Calculated properties

* RbLaF4(001) (Pnma), Rb-terminated, with F beneath, from the bulk band edges: r²SCAN VBM depth below vacuum 6.8 eV
* MgSb4Te7(0001) (P-3m1), Te-terminated, with Sb, Te and Mg beneath, from the bulk band edges: HSE06 E_vac − E_CBM 4.1 eV
* Na4Be2SnSi6O18·2H2O (C2/c), (100) surface, ending in half a plane of Be over 2 O: r²SCAN change in distance of the outermost Be atoms from the slab midplane on relaxation -0.65 Å
* Sr2InTaO6 (P21/c), (001) surface, ending in O over 2 Sr, from the bulk band edges: r²SCAN VBM depth below vacuum 4.5 eV
* 4H-SiC (P63mc), (Cl_C + N_i) complex: HSE06 (remark: N_i can rearrange into a lower defect) E_bind (E_F at midgap, > 0 is attractive) 1.36 eV, E_bind (E_F at the CBM, > 0 is attractive) 1.93 eV, E_bind (neutral pair from neutral constituents, > 0 is attractive) 3.18 eV
* β-Ga2O3 (C2/m), (S_O + V_Ga) complex: HSE06 (remark: S_O–v_Ga can rearrange into a lower defect) M_tot (q = 0) 1 μ_B, M_tot (q = -1) 0 μ_B, M_tot (q = -3) 0 μ_B
* Cs2Bi2MnS5 (Pnma), (100) surface, ending in Cs over Cs and S: r2SCAN+rVV10 surface energy per unit area 0.5 J m⁻²
* MnGe2Br6 (C2/m): HSE06 calculated monolayer band gap 3.41 eV